{"formula": "MgNb₂O₉PbSr₂", "sg": "P-3m1", "xc": "MACE-MPA-0 (machine-learned potential)", "remark": "doubtful: the cell and its end members may not have kept one structure", "energy of mixing ΔE_mix (reference states: Sr₃MgNb₂O₉ and Pb₃MgNb₂O₉, both in space group P-3m1) [meV per atom]": -1.537}